crystal & space group & system & measured & functional & remark & result \\
\hline
tetragonal Be4RbAs3 & P4/mmm & neutral missing beryllium atom, 32-atom supercell, elemental reference states & - & PBEsol & doubtful & defect formation enthalpy ΔHf 0.87 eV \\
CuYbSb2 & - & (100)-oriented film, thickness of about 13 Å, with substitution of the outermost Yb by Lu & - & PBEsol & - & electron work function 4.26 eV \\
monoclinic TaVO4 & P2/c & - & - & r²SCAN+D3(BJ)-ATM & - & max. atomic spin moment ms 1.635 μ_B \\
VPdS2 & P-6m2 & (11-20) surface, 7.7 Å film & - & r²SCAN+SOC & - & electron work function 4.68 eV \\
trigonal Zn7AuPt2 & P3m1 & aluminum dopant on a platinum site (8-fold site), 1/6 substitution & - & PBEsol & - & energy of substitution 1.43 eV \\
monoclinic AuAsTe (1 0 0) & C2/m & slab thickness = 5.9 Å & - & HSE06 & - & electron work function 4.42 eV \\
MoO2 & Fm-3m & (311) surface, 8.9 Å film & - & HSE06 & - & specific surface energy 2.10 J/m2 \\
BaAl2S4 & I422 & (100) surface, 11.5 Å film & bulk BaAl2S4 (cubic, Pa-3): band gap = 4.1 eV & HSE06 & - & computed minimum direct band gap 4.418 eV \\
rhombohedral ordered Rb0.8K0.2H (11-20) & R-3m & slab thickness = 4.1 Å & - & PBEsol & - & specific surface energy 0.24 J/m2 \\
cubic SnNiPdTi (1 1 0) & F-43m & slab thickness = 4.4 Å & - & HSE06 & - & electron work function 4.33 eV \\
cubic AuSr6Ba2 & Fm-3m & neutral interstitial barium, 36 atoms per supercell & - & HSE12s & - & mean density of states in a window of roughly ±0.4 eV centred on EF 1.064 states/eV per atom \\
InAl2Ga2BP6 & Cm & - & - & PBEsol & - & electron effective mass m* 0.24 m_e \\
AgBiF4 & P4/mmm & - & - & vdW-DF3-opt2 & doubtful & direction-averaged hole mass mh (harmonic mean) 5.637 m_e \\
Cu4GaGe & C2/m & neutral Ga vacancy, 24-atom cell & - & r2SCAN & - & mean outward NN displacement Δr around the defect -0.095 Å; maximum host-atom displacement 0.356 Å \\
tetragonal AuSrP (1 0 0) & I-4m2 & slab thickness = 8.6 Å & - & PBEsol & - & computed energy band gap 0.00 eV \\
rhombohedral ZnPS3 & R-3 & selenium dopant on a sulfur site, 1/24 substitution & undoped ZnPS3 (C2/m): optical gap = 3.4 eV & HSE06+D3(BJ) & - & computed maximum gap around the Fermi energy 3.262 eV; computed HOMO-LUMO energy gap ΔEHL 3.262 eV \\
β-Al2TiO5 & Cmcm & Fe substituting for Ti, 1 in 6 & - & DD-r²SCANH & - & computed maximum gap around the Fermi energy 3.213 eV; computed HOMO-LUMO energy gap ΔEHL 3.213 eV; total magnetic moment per cell 4 μ_B; max. atomic spin moment ms 3.509 μ_B \\
tetragonal InRu3V2 & P4/mmm & neutral vanadium-on-indium antisite defect, 24 atoms per supercell & - & r2SCAN & - & mean density of states in a window of roughly ±0.4 eV centred on EF 0.902 states/eV per atom; spin polarisation near the Fermi level 28.77 %; total magnetic moment per cell 4.596 μ_B; max. atomic spin moment ms 1.700 μ_B \\
tetragonal Pd5Zr3 & P4/mmm & - & - & PBEsol & - & mean atomic volume 17.1 Å³/atom \\
monoclinic ordered In0.875Ga0.125As0.625Sb0.375 & Pm & sulfur dopant on an arsenic site (site 4 of 5), 1/10 substitution & - & PBEsol & - & computed HOMO-LUMO energy gap ΔEHL 0.000 eV \\
monoclinic Tl2CaBr4 (0 0 1) & C2/m & slab thickness = 15.8 Å & - & r²SCAN+SOC & - & conduction band minimum below the vacuum level 2.68 eV \\
tetragonal ordered SnSi1.5Ge1.5C (1 0 0) & I-4m2 & slab thickness = 3.7 Å & - & r2SCAN & doubtful: it includes the strain energy of another functional's geometry & specific surface energy 0.85 J/m2 \\
orthorhombic MgBaGe & Cmcm & - & MgBaGe (anti-PbFCl type, P4/nmm): density = 4.54 g/cm³ (directly measured density) & r2SCAN & - & a 4.722 Å; lattice constant b 8.176 Å; length of lattice vector c 9.611 Å; ρ_calc 4.193 g/cc; average nearest-neighbor distance ⟨dNN⟩ 3.028 Å; mean interatomic distance between magnesium and its 3 nearest neighbouring atoms 2.726 Å \\
trigonal In3Pt2 & P-3m1 & hafnium dopant on an indium site (11-fold site), with 5.56% hafnium & - & r2SCAN & - & mean density of states in a window of roughly ±0.4 eV centred on EF 0.245 states/eV per atom \\